Calculated properties

Calculations on a surface O atom (bonded to 3 Hf, and to Si of the adsorbate; 1.3 Å below the adsorbate-free surface's top heavy atom) beside the adsorbed product of the step O-H* + Si(OEt)4 → O-Si(OEt)3* + EtOH on surface-hydroxylated m-HfO<sub>2</sub>(-111) (2.3 OH_t and 2.3 OH_br per nm²) (adsorbed at an areal density of 0.76/nm²) with r2SCAN+rVV10 (remark: the product may have lower forms) yield a shortest O–Hf bond length of 2.21 angstrom, a length of the longest oxygen–hafnium bond of 2.24 angstrom and a r(O_surf–Si_ads) of 1.85 angstrom.